Computed values

Q: What does r²SCAN with a full core hole give for an O atom (neighbours Ga at 1.81 Å (which has 4 O), In at 2.12 Å (6 O), In at 2.32 Å (6 O)) in amorphous InGaZnO₄ (pristine, quenched model 5, 1 eV broadening, energies calibrated against the measured ZnO peak) (remark: such values missed their lab check; a learned potential made the glass)?
A: The O K-edge absorption threshold (taken at a cross-section of 0.25 Mb) is 531.50 eV, the E_centroid (O K-edge XAS, 528–548 eV) is 538.62 eV, the E_peak (O K-edge XAS, peak 1 of 5) is 533.3 eV, the energy of the 2nd of 5 peaks in the O K-edge XANES is 534.9 eV, the energy of the 3rd of 5 absorption maxima at the oxygen K edge is 537.9 eV and the photon energy of the 4th of 5 absorption maxima at the oxygen K edge is 542.9 eV.